Calculated properties

Q: What does ωB97M-V/SMD//B3LYP-D4 give for HF2⁻-mediated Si–Si scission of SiH3-SiH3 (a cluster representing silicon) in aqueous medium (etchant at 1 mol/L, no additional explicit waters, associative path) (remark: this method missed its lab check; the change with temperature is unreliable; B3LYP-D4 and ωB97M-V disagree, so the saddle may be misplaced; with so few waters the barrier may be far off)?
A: The largest free energy barrier at 80 °C measured from the reactants or any preceding minimum is 76.3 kJ/mol and the log10 k (Eyring, per bond, k in s⁻¹, 80 °C, 1 M etchant) is 1.6.

Q: What does ωB97M-V/SMD//B3LYP-D4 give for Mo-O cleavage by aqueous acetic acid in a MoO2(OH)-OMoO2OH cluster representing MoO3 (3 additional explicit waters, etchant concentration 1 mol/L, via initial coordination of the entering group to the metal) (remark: this method missed its lab check; the change with temperature is unreliable; the metal has fewer neighbors than in many solids, so may react far more easily than its film; the metal may hold too few waters; ωB97M-V's barriers on metals are below measured ones; forms with a further bridge, which can be much lower, were left out)?
A: The largest free energy barrier at 80 °C measured from the reactants or any preceding minimum is 44.1 kJ/mol and the log10 k (Eyring, per bond, k in s⁻¹, 80 °C, 1 M etchant) is 6.4.

Task: estimate the ωB97M-V/SMD//B3LYP-D4 result for the Si-Si oxidation step for Si in NH3/H2O2/H2O solution (cluster model: SiH(SiH3)(OH)-SiH3) (stepwise oxidation mechanism, with 3 additional explicit waters, etchant as a preformed complex at 1 M) (remark: this method missed its lab check; the change with temperature is unreliable).
Answer: largest free energy barrier at 80 °C measured from the reactants or any preceding minimum 59.5 kJ/mol and log10 k (Eyring, per bond, k in s⁻¹, 80 °C, 1 M preassociated etchant) 4.1

Q: What does ωB97M-V/SMD//B3LYP-D4 give for the cleavage of the Sn-N bond by aqueous F⁻ in the SnF3-NHSn(OH)3 cluster model of an oxidized Sn nitride surface (3 additional explicit waters, etchant concentration 1 mol/L, via initial coordination of the entering group to the metal) (remark: this method missed its lab check; the change with temperature is unreliable; a lower path may exist; the metal has fewer neighbors than in many solids, so may react far more easily than its film; the metal may hold too few waters; ωB97M-V's barriers on metals are below measured ones; forms with a further bridge, which can be much lower, were left out)?
A: The largest free energy barrier at 80 °C measured from the reactants or any preceding minimum is 105.4 kJ/mol and the log10 k (Eyring, per bond, k in s⁻¹, 80 °C, 1 M etchant) is -2.7.

Task: estimate the ωB97M-V/SMD//B3LYP-D4 result for the oxidation of the Si-Sn bond in the SiGeSn cluster model SiH3-SnH3 by aqueous peracetic acid (stepwise oxidation mechanism, 3 additional explicit waters, etchant concentration 1 mol/L) (remark: this method missed its lab check; the change with temperature is unreliable).
Answer: largest free energy barrier at 80 °C measured from the reactants or any preceding minimum 110.7 kJ/mol and log10 k (Eyring, per bond, k in s⁻¹, 80 °C, 1 M etchant) -3.5

Task: estimate the ωB97M-V/SMD//B3LYP-D4 result for the aqueous cleavage of the Sc-O bond of ScF2(H2O)-OSc(OH)2(H2O) (a cluster model of Sc2O3) by OH⁻ (3 further explicit waters, etchant at 1 mol/L, hydrolysis) (remark: this method missed its lab check; the change with temperature is unreliable; the metal has fewer neighbors than in many solids, so may react far more easily than its film; the metal may hold too few waters; ωB97M-V's barriers on metals are below measured ones; forms with a further bridge, which can be much lower, were left out).
Answer: largest free energy barrier at 80 °C measured from the reactants or any preceding minimum 38.0 kJ/mol and log10 k (Eyring, per bond, k in s⁻¹, 80 °C, 1 M etchant) 7.2

Q: What does ωB97M-V/SMD//B3LYP-D4 give for the breaking of the Sn-O bond in a cluster model of SnO, Sn(OH)-OSnOH, on reaction with HF2⁻ in the aqueous phase (3 additional explicit waters, etchant concentration 1 mol/L, via initial coordination of the entering group to the metal) (remark: this method missed its lab check; the change with temperature is unreliable; rough, as its top isn't a saddle; the metal has fewer neighbors than in many solids, so may react far more easily than its film; the metal may hold too few waters; ωB97M-V's barriers on metals are below measured ones; forms with a further bridge, which can be much lower, were left out)?
A: The largest free energy barrier at 80 °C measured from the reactants or any preceding minimum is 28.8 kJ/mol and the log10 k (Eyring, per bond, k in s⁻¹, 80 °C, 1 M etchant) is 8.6.

Q: What does ωB97M-V/SMD//B3LYP-D4 give for the breaking of the Ge-O bond in a cluster model of GeO2, Ge(OH)3-OGe(OH)3, on reaction with OH⁻ in the aqueous phase (explicit solvation by 2 further H2O, 1 mol dm⁻³ etchant, by an associative mechanism) (remark: this method missed its lab check; the change with temperature is unreliable)?
A: The largest free energy barrier at 80 °C measured from the reactants or any preceding minimum is 33.4 kJ/mol and the log10 k (Eyring, per bond, k in s⁻¹, 80 °C, 1 M etchant) is 7.9.

Task: estimate the ωB97M-V/SMD//B3LYP-D4 result for Si–O bond cleavage in the low-k organosilicate cluster model Si(CH3)2(OH)–OSi(OH)3 by two HF molecules in aqueous solution (3 additional explicit water molecules, 1 M preassociated etchant, associative pathway) (remark: this method missed its lab check; the change with temperature is unreliable).
Answer: largest free energy barrier at 80 °C measured from the reactants or any preceding minimum 77.4 kJ/mol and log10 k (Eyring, per bond, k in s⁻¹, 80 °C, 1 M preassociated etchant) 1.4

Q: What does ωB97M-V/SMD//B3LYP-D4 give for the aqueous cleavage of the Si-Si bond of SiH2(SiH3)-SiH3 (a cluster model of silicon) by OH⁻ (6 further explicit waters, etchant at 1 mol/L, associative path) (remark: this method missed its lab check; the change with temperature is unreliable)?
A: The largest free energy barrier at 80 °C measured from the reactants or any preceding minimum is 64.5 kJ/mol and the log10 k (Eyring, per bond, k in s⁻¹, 80 °C, 1 M etchant) is 3.3.

Task: estimate the ωB97M-V/SMD//B3LYP-D4 result for H3PO4 attack on Si(OH)2F-CH2SiH3 (a cluster representing SiC or SiCO) in water leading to Si–C cleavage (explicit solvation by 3 further H2O, 1 mol dm⁻³ etchant, by an associative mechanism) (remark: this method missed its lab check; the change with temperature is unreliable).
Answer: largest free energy barrier at 80 °C measured from the reactants or any preceding minimum 177.7 kJ/mol, log10 k (Eyring, per bond, k in s⁻¹, 80 °C, 1 M etchant) -13.4, largest free energy barrier at 160 °C measured from the reactants or any preceding minimum 196.2 kJ/mol and log10 k (Eyring, per bond, k in s⁻¹, 160 °C, 1 M etchant) -10.7

Q: What does ωB97M-V/SMD//B3LYP-D4 give for the cleavage of the Al–O bond by HBr in water for the Al(OH)2(H2O)-OAl(OH)2(H2O) cluster model of Al2O3 (direct reaction with 1 M pre-associated etchant without forming an adduct, 3 extra explicit solvent waters) (remark: this method missed its lab check; the change with temperature is unreliable; the metal has fewer neighbors than in many solids, so may react far more easily than its film; the metal may hold too few waters; ωB97M-V's barriers on metals are below measured ones; forms with a further bridge, which can be much lower, were left out)?
A: The largest free energy barrier at 80 °C measured from the reactants or any preceding minimum is 64.7 kJ/mol and the log10 k (Eyring, per bond, k in s⁻¹, 80 °C, 1 M preassociated etchant) is 3.3.